DFT results

## Sc3Rh (space group Pnma), (001) surface, 9.0 Å film
PBEsol results
vacuum work function: 2.88 eV

## TaIrRhCo (space group P-1)
optB86b-vdW results
density of states N(E) averaged over approximately E<sub>F</sub> ± 0.4 eV: 0.712 states/eV per atom

## Na<sub>3</sub>Sr<sub>3</sub>As<sub>2</sub>Sb (space group P-62m)
MACE-MPA-0+D3(BJ) (machine-learned potential) results
average volume per atom: 27.4 Å³ per atom

## Ba<sub>2</sub>TeH<sub>2</sub> (space group I4/mmm), (100) surface, film thickness 13.0 Å
HSE06 results
theoretical E<sub>g</sub> (direct): 1.014 eV

## KGeH3 (space group Pm), Sb substituting for Ge, 1 in 6
r2SCAN results
energy of substitution: 1.84 eV

## Hf<sub>3</sub>Ti<sub>2</sub>S<sub>4</sub>Se<sub>6</sub>, gallium substitutional on titanium (next to 1 S and 5 Se) in a sheet, on 1 of 4 sublattice sites
r2SCAN results
lattice constant a: 3.632 angstrom
b: 15.94 angstrom
out-of-plane distance between the outermost atoms: 3.427 angstrom
areal strain based on area per atom: 0.168 %

## keatite (SiO<sub>2</sub>), arsenic substitutional on silicon (site 1 of 2), on 1 of 12 sublattice sites
PBEsol results
net μ<sub>spin</sub> per cell: 1 μ_B
maximum spin magnetic moment on a single atom: 0.220 μ_B

## YPdZnGe<sub>2</sub> (space group I-4m2)
r2SCAN-L results
density of states N(E) averaged over approximately E<sub>F</sub> ± 0.4 eV: 0.223 states/eV per atom

## CsLiTiF<sub>6</sub> (space group P312), (11-20) surface, film thickness 10.6 Å
N12-SX results
VBM depth below vacuum: 8.08 eV

## Cu<sub>2</sub>ZnSiSe<sub>2</sub>Te<sub>2</sub> (space group C2), indium substitutional on zinc, x_In = 25%
PBEsol+U results
remark: doubtful
net μ<sub>spin</sub> per cell: 0.004 μ_B
maximum spin magnetic moment on a single atom: 0.000 μ_B

## RbTlI<sub>2</sub> (space group R3m), (11-20) surface, film thickness 14.7 Å
r2SCAN+SOC results
remark: doubtful: it includes the strain energy of another functional's geometry
E<sub>surf</sub>: 0.15 J m⁻²

## LaAuO3 (space group P21/m), (100) surface, 7.6 Å film
HSE06 results
theoretical E<sub>g</sub> (direct): 3.333 eV

## Hf<sub>6</sub>AlAs<sub>2</sub> (space group P-62m), (10-10) surface, film thickness 12.5 Å
r2SCAN+SOC results
remark: doubtful: it includes the strain energy of another functional's geometry
E<sub>surf</sub>: 1.82 J m⁻²

## L12 CrNi<sub>3</sub>, molybdenum substitutional on chromium, on 1 of 8 sublattice sites
PBEsol results
energy of substitution: -0.02 eV

## GeSi3 (space group Pmmn), (001) surface, 5.5 Å film, hydrogen-capped
PET-OMAD-S (machine-learned potential) results
remark: doubtful: the cell's symmetry or starting geometry may have kept it from a lower structure
surface energy referenced to the bulk and molecular H<sub>2</sub>: 0.493 J m⁻²

## majindeite (Mg<sub>2</sub>Mo<sub>3</sub>O<sub>8</sub>)
HSE06 results
remark: doubtful: it includes the strain energy of another functional's geometry
formation energy: -2.20 eV per atom

## Pd<sub>5</sub>Ag (space group Cmmm), (010) surface, film thickness 5.9 Å
rev-vdW-DF2 results
remark: doubtful: it includes the strain energy of another functional's geometry
E<sub>surf</sub>: 1.89 J m⁻²

## ordered Mg<sub>0.2</sub>Cd<sub>0.8</sub>Se (space group Cm), (010) surface, film thickness 8.6 Å
r2SCAN results
E<sub>surf</sub>: 0.39 J m⁻²

## CdHgZn2Se4 (space group Pm)
rev-vdW-DF2 results
theoretical energy gap between occupied and unoccupied states: 0.140 eV

## HfTi3Al2 (space group P-3m1), V substituting for Hf, 1 in 6
PBEsol results
energy of substitution: 0.62 eV

## InBiS (space group C2/m), free-standing 2D crystal, 1L
rVV10 results
energy of cleavage: 0.42 J m⁻²

## CaCu<sub>2</sub>Ga<sub>3</sub> (space group P6/mmm), neutral copper-site vacancy, 36 atoms per supercell
r2SCAN results
density of states N(E) averaged over approximately E<sub>F</sub> ± 0.4 eV: 0.268 states/eV per atom

## Nb<sub>2</sub>Pt (space group P4/nmm)
PBEsol results
bulk modulus B: 216 GPa

## FeGe<sub>2</sub> (space group P4<sub>2</sub>/mnm), neutral germanium-site vacancy, Ge-rich case, periodic cell with 24 atoms
PET-OMat-S (machine-learned potential) results
defect formation enthalpy ΔH<sub>f</sub>: 2.54 eV